InCo₅ in P-62m by GGA-PBEsol → mass density 9.551 g/cc, average nearest-neighbor distance 2.481 Å, unit-cell edge length a 4.491 Å, c 4.075 Å, average nearest-neighbor distance at the 12-coordinate Co site 2.556 Å
Cu₂Sc₂C in R-3m by r²SCAN → mass density 4.966 g/cc, average nearest-neighbor distance 2.311 Å, unit-cell edge length a 3.305 Å, c 24.29 Å, average nearest-neighbor distance at the 13-coordinate Cu site 2.986 Å